{"formula": "TiB (titanium boride)", "sg": "Pnma, #62", "xc": "LDA", "N(E) within ~0.2 eV of EF [states/eV per atom]": 0.520}
{"formula": "Al4S4TeSe", "sg": "Cm", "xc": "r²SCAN+D3(BJ)", "atomic volume [Å3/atom]": 22.5}